First-principles data

compound	space group	case	method	atomic volume [Å^3/atom]
trigonal GaAl5PAs5	P3m1	biaxial ε_∥ = -0.75%, (0001) plane	PBE	18.3
trigonal Mo3Re7	P3m1	-	PBEsol	14.9
monoclinic WMo2N3	C2/m	-1.2% [001] uniaxial strain	PBEsol	9.8
hexagonal MoVS2Se2	P-6m2	-	PBE+D3(BJ)	17.9